First-principles data

When extra O atom at an interstitial site near the amorphous SiO2/amorphous InGaZnO4 interface (4.7 Å into the amorphous InGaZnO4 from interface 1, bonded to 1 In + 1 O + 1 Zn at charge +2, bonded to 1 Ga + 1 In + 1 Zn at charge -2, Fermi level at the VBM of amorphous InGaZnO4, against O2 molecules) is calculated with HISS (remark: one site in one model; not converged with the cell's size; not checked against measurements), the formation energy of the +2 charge state is -2.38 eV, the formation energy of the -1 charge state is 4.21 eV and the formation energy of the -2 charge state is 6.00 eV. We ran RPBE//rev-vdW-DF2 on the CH3CHI adsorbate on molybdenum (110) with ethylbenzene preadsorbed at an areal density of 1.7 nm⁻² (1.75 nm² cell, PhEt: ethylbenzene) (remark: the same calculation in rev-vdW-DF2 missed its lab check on clean surfaces; an adsorbed state may be short-lived; the search may have missed a lower arrangement of the layer) and found that its formation energy relative to CH4(g), HI(g) and H2(g) is 3.89 eV. When N on Si's site near the interface of SiO2 on the polar faces of 4H-SiC (0.6 Å into the 4H-SiC from interface 2, the C face, (000-1), of 4H-SiC against SiO2, at a site bonded to 4 C, Fermi level at the VBM of 4H-SiC, against N2 molecules and Si) is calculated with r2SCAN (remark: one site in one model; includes a wider rearrangement of the stack; not checked against measurements), the formation energy of the +3 charge state is 3.86 eV, the formation energy of the +1 charge state is 0.94 eV, the formation energy of the 0 charge state is 2.41 eV, the formation energy of the -1 charge state is 4.52 eV, the formation energy of the -2 charge state is 8.32 eV and the formation energy of the -3 charge state is 11.98 eV. We ran r2SCAN on the Hf_Si point defect near the Si4O5N2/Si(001) interface (1.7 Å into the amorphous Si4O5N2 from interface 2, at a site bonded to 1 N + 3 O, Fermi level at the VBM of Si, against hcp Hf and Si) (remark: one site in one model; not checked against measurements) and found that its formation energy of the 0 charge state is -0.18 eV. We ran r2SCAN+rVV10//rev-vdW-DF2 on SiH2CH3 adsorbed on Ru/Si-terminated CsCl-type RuSi(110) precovered with 16.5 Ru per nm² (A = 0.97 nm²) (remark: the same calculation in rev-vdW-DF2 missed its lab check on clean surfaces; the program warned about an electronic state) and found that its formation energy relative to CH4(g), SiH4(g) and H2(g) is -2.59 eV and its change in E_ads with respect to the pristine surface (positive = less strongly bound) is -1.33 eV. When a near-interface V_Si in the HfO2/SiO2/Si(110) gate stack (6.5 Å into the Si from interface 4, the lower (110) face of Si against SiO2, at a site bonded to 4 Si, Fermi level at the VBM of Si, against Si) is calculated with HSE06 (remark: one site in one model; a nearby site is lower; a lower state of another sort isn't counted; not checked against measurements), the formation energy of the +2 charge state is 4.18 eV, the formation energy of the +1 charge state is 4.01 eV, the formation energy of the -1 charge state is 4.77 eV and the formation energy of the -2 charge state is 5.65 eV. When NH2NH adsorbate on Ru(10-15) with a preadsorbed Me-amd density of 2.4 nm⁻² (1.69 nm² cell, Me-amd: N,N'-dimethylacetamidinate) is calculated with RPBE//rev-vdW-DF2 (remark: the same calculation in rev-vdW-DF2 missed its lab check on clean surfaces), the formation energy referenced to gas-phase NH3 and H2 is 2.43 eV. We ran r2SCAN+rVV10//rev-vdW-DF2 on CH2OH at Al-terminated ZrAl3(110) (D0₂₃ phase) (remark: the same calculation in rev-vdW-DF2 missed its lab check) and found that its formation energy relative to CH4(g), H2O(g) and H2(g) is 0.60 eV. We ran HISS on the F dopant at the O site of amorphous Ga-Zn-O with cation ratio Ga:Zn = 1:2 (averaged across sites, EF at the CBM, relative to half the F2 and half the O2 energies) (remark: a learned potential made the glass; not checked against measurements; some of its traps are shallow in r2SCAN, and may ionise in a larger cell) and found that its energy required to form the defect in charge state -1 is 0.09 eV. We ran HSE06 on a Si vacancy near the interface of nitrided SiO2 on Si0.75Ge0.25(110) strained to Si (2.7 Å into the Si0.75Ge0.25 from interface 1, at a site bonded to 2 Ge + 2 Si, Fermi level at the VBM of Si0.75Ge0.25, against Si) (remark: one site in one model; a nearby site is lower; a lower state of another sort isn't counted; the defect moves or rebonds away from this site; includes a wider rearrangement of the stack; its rebonding leaves an atom further out short of a bond; not checked against measurements) and found that its formation energy of the 0 charge state is 2.96 eV. When Cl_i in a-InGaZnO4 (at a site where it rests at charge -1 as a chloride ion, with Cl bonded to Zn at 2.63 Å, In at 2.69 Å, Zn at 2.81 Å, In at 2.96 Å, Fermi level at the conduction band minimum, against ½Cl2) is calculated with DD-PBE0 (remark: a learned potential made the glass; not checked against measurements; one site in one model), the energy required to form the defect in charge state -1 is -1.21 eV. We ran r2SCAN on extra O atom at an interstitial site near the amorphous Al2O3/amorphous SiO2 interface (2.6 Å into the amorphous Al2O3 from interface 1, bonded to 1 Al + 1 Si at charge +1, bonded to 1 Al + 1 Si at charge -2, Fermi level at the VBM of amorphous Al2O3, against O2 molecules) (remark: one site in one model; includes a wider rearrangement of the stack; the defect moves or rebonds away from this site; not converged with the cell's size; its depth differs with its charge; not checked against measurements) and found that its formation energy of the -1 charge state is 1.22 eV. When Rh(cod)Cp adsorbed on Rh(100) (cod: 1,5-cyclooctadiene) is calculated with optB88-vdW//rev-vdW-DF2 (remark: the same calculation in rev-vdW-DF2 missed its lab check), the formation energy (against Rh(cod)Cp(g)) is -1.95 eV and the energy of formation from Rh(s), CH4(g) and H2(g) is 11.97 eV. When a Si vacancy near the Si2N2O/Si(001) interface (0.9 Å into the Si from interface 2, at a site bonded to 1 N + 1 O + 2 Si, Fermi level at the VBM of Si, against Si) is calculated with HSE06 (remark: one site in one model; its rebonding leaves an atom further out short of a bond; not checked against measurements), the formation energy of the +2 charge state is 2.67 eV. We ran r2SCAN+rVV10 on S on O's site near the interface of amorphous Al2O3 on monolayer MoS2 (3.6 Å into the amorphous Al2O3 from interface 1, at a site bonded to 3 Al, Fermi level at the VBM of monolayer MoS2, against orthorhombic S8 and O2 molecules) (remark: one site in one model; includes a wider rearrangement of the stack; not converged with the cell's size; not checked against measurements) and found that its formation energy of the +2 charge state is 3.24 eV. When atomic H adsorbed on Al-terminated Al3Ti(110) precovered with 15.0 F per nm² (1.4 nm² cell) is calculated with optB88-vdW//rev-vdW-DF2 (remark: the same calculation in rev-vdW-DF2 missed its lab check on clean surfaces; the surface itself rearranges; the layer has a lower arrangement that the search missed; may include a further rebuilding of the surface), the formation energy w.r.t. H2 gas is -0.46 eV and the change in E_ads with respect to the pristine surface (positive = less strongly bound) is -0.33 eV.